Simulation summary

SiF(SiH₃)₃ + S(O)₂(OH)(OOH) reaction yielding SiF(SiH₃)₂(OSiH₃) + H₂SO₄ in water, purely implicit solvation in pure water, undissociated molecules at 1 M | ωB97M-V/SMD//B3LYP-D4 (remark: checked against only a few measurements) | Gibbs free energy change for the reaction at 25 °C: -540.0 kJ mol⁻¹ | electronic energy of reaction: -545.1 kJ mol⁻¹
S(O)₂(OH)(OOH) + SiH₃(GeH₃) reaction yielding H₂SO₄ + GeH₂(OH)(SiH₃) in water, purely implicit solvation in pure water, undissociated molecules at 1 M | ωB97M-V/SMD//B3LYP-D4 (remark: checked against only a few measurements) | Gibbs free energy change for the reaction at 25 °C: -373.6 kJ mol⁻¹ | electronic energy of reaction: -379.2 kJ mol⁻¹
the aqueous reaction SiF3(Ge(GeH3)3) + H2O → SiF3(OH) + GeH(GeH3)3, undissociated molecules at 1 mol/L in pure water, no explicit solvent | ωB97M-V/C-PCM//B3LYP-D4 (remark: checked against only a few measurements) | Gibbs free energy change for the reaction at 25 °C: -99.3 kJ mol⁻¹
NH₂OH + SiH(GeH₃)₃ reaction yielding SiH(GeH₃)₂(ONH₂) + GeH₄ in water, purely implicit solvation in pure water, undissociated molecules at 1 M | ωB97M-V/SMD//B3LYP-D4 (remark: checked against only a few measurements) | Gibbs free energy change for the reaction at 25 °C: -42.5 kJ mol⁻¹ | electronic energy of reaction: -35.2 kJ mol⁻¹
HOCl + Ge(OH)₃(SiH₃) reaction yielding HCl + Ge(OH)₃(OSiH₃) in water, purely implicit solvation in pure water, undissociated molecules at 1 M | DLPNO-CCSD(T)/CBS//B3LYP-D4 plus ωB97M-V/SMD solvation (remark: checked against only a few measurements) | Gibbs free energy change for the reaction at 25 °C: -363.8 kJ mol⁻¹
aqueous reaction step H₃PO₄ + Ti(OH)₃(OTiF₂(OH)) → TiF₂(OH)(OP(O)(OH)₂) + Ti(OH)₄, purely implicit solvation in pure water, undissociated molecules at 1 M | PBE0-D3(BJ)/SMD//B3LYP-D4 (remark: checked against only a few measurements) | Gibbs free energy change for the reaction at 25 °C: 12.8 kJ mol⁻¹
HOCl + SiH(SiH₃)₂(OSiH₃) reaction yielding HCl + Si(OH)(SiH₃)₂(OSiH₃) in water, purely implicit solvation in pure water, undissociated molecules at 1 M | DLPNO-CCSD(T)/CBS//B3LYP-D4 plus ωB97M-V/SMD solvation (remark: checked against only a few measurements) | Gibbs free energy change for the reaction at 25 °C: -351.2 kJ mol⁻¹
HCl + GeF₂(OH)(OSiH₃) reaction yielding SiH₃(OH) + GeF₂Cl(OH) in water, purely implicit solvation in pure water, undissociated molecules at 1 M | ωB97M-V/SMD//B3LYP-D4 (remark: checked against only a few measurements) | Gibbs free energy change for the reaction at 25 °C: -21.9 kJ mol⁻¹ | electronic energy of reaction: -21.3 kJ mol⁻¹
the aqueous reaction H2O2 + H6O5Si3 (SMILES O[Si]1(O)O[SiH2]O[SiH2]O1) → Si(OH)2(OOH)(OSiH2OSiH2OH), undissociated molecules at 1 mol/L in pure water, no explicit solvent | r²SCAN-D4/SMD//B3LYP-D4 (remark: checked against only a few measurements) | Gibbs free energy change for the reaction at 25 °C: 30.3 kJ mol⁻¹
H₂O₂ + GeH(GeH₃)(SiH₃)₂ reaction yielding H₂O + Ge(OH)(GeH₃)(SiH₃)₂ in water, purely implicit solvation in pure water, undissociated molecules at 1 M | ωB97M-V/SMD//B3LYP-D4 (remark: checked against only a few measurements) | Gibbs free energy change for the reaction at 25 °C: -343.9 kJ mol⁻¹ | electronic energy of reaction: -359.3 kJ mol⁻¹
aqueous reaction HF + C2H8O2Si2 (SMILES O[Si]1(O)C[SiH2]C1) → SiF(OH)2(CH2SiH2CH3), purely implicit solvation in pure water, undissociated molecules at 1 M | ωB97M-V/SMD//B3LYP-D4 (remark: checked against only a few measurements; the continuum hydrates HF too weakly) | Gibbs free energy change for the reaction at 25 °C: -191.6 kJ mol⁻¹ | electronic energy of reaction: -231.7 kJ mol⁻¹
aqueous reaction C2H12O4Si4 (SMILES C[Si]1(C)O[SiH2]O[SiH2]O[SiH2]O1) + HF → SiF(CH3)2(OSiH2OSiH2OSiH2OH), purely implicit solvation in pure water, undissociated molecules at 1 M | DLPNO-CCSD(T)/CBS//B3LYP-D4 plus ωB97M-V/SMD solvation (remark: checked against only a few measurements; the continuum hydrates HF too weakly) | Gibbs free energy change for the reaction at 25 °C: -3.7 kJ mol⁻¹
Si(OH)(CH₃)(OSiH₃)₂ + S(O)₂(OH)(OOH) reaction yielding Si(OH)(OCH₃)(OSiH₃)₂ + H₂SO₄ in water, purely implicit solvation in pure water, undissociated molecules at 1 M | r²SCAN-D4/SMD//B3LYP-D4 (remark: checked against only a few measurements) | Gibbs free energy change for the reaction at 25 °C: -333.3 kJ mol⁻¹
NH₂OH + Si(OH)₃(GeH₃) reaction yielding Si(OH)₃(ONH₂) + GeH₄ in water, purely implicit solvation in pure water, undissociated molecules at 1 M | r²SCAN-D4/SMD//B3LYP-D4 (remark: checked against only a few measurements) | Gibbs free energy change for the reaction at 25 °C: -95.0 kJ mol⁻¹
the aqueous reaction HF + SiH2(OH)(SiH3) → SiHF(OH)(SiH3) + H2, undissociated molecules at 1 mol/L in pure water, no explicit solvent | DLPNO-CCSD(T)/CBS//B3LYP-D4 plus ωB97M-V/SMD solvation (remark: checked against only a few measurements; the continuum hydrates HF too weakly) | Gibbs free energy change for the reaction at 25 °C: -111.3 kJ mol⁻¹
HF + SiH₂(OH)(GeH₃) reaction yielding SiHF(OH)(GeH₃) + H₂ in water, purely implicit solvation in pure water, undissociated molecules at 1 M | ωB97M-V/C-PCM//B3LYP-D4 (remark: checked against only a few measurements) | Gibbs free energy change for the reaction at 25 °C: -117.8 kJ mol⁻¹
HF + Al(OH)₂(PH₂)(H₂O) reaction yielding PH₃ + AlF(OH)₂(H₂O) in water, purely implicit solvation in pure water, undissociated molecules at 1 M | r²SCAN-D4/SMD//B3LYP-D4 (remark: checked against only a few measurements; the continuum hydrates HF too weakly) | Gibbs free energy change for the reaction at 25 °C: -150.3 kJ mol⁻¹
CH₃C(O)OOH + SiH₃(OH) reaction yielding CH₃COOH + SiH₂(OH)₂ in water, purely implicit solvation in pure water, undissociated molecules at 1 M | ωB97M-V/C-PCM//B3LYP-D4 (remark: checked against only a few measurements) | Gibbs free energy change for the reaction at 25 °C: -440.5 kJ mol⁻¹
reaction between HCl and Ga(OH)₂(OGaCl₂(H₂O))(H₂O) in water yielding GaCl₃(H₂O) and Ga(OH)₃(H₂O), purely implicit solvation in pure water, undissociated molecules at 1 M | DLPNO-CCSD(T)/CBS//B3LYP-D4 plus ωB97M-V/SMD solvation (remark: checked against only a few measurements) | Gibbs free energy change for the reaction at 25 °C: -20.5 kJ mol⁻¹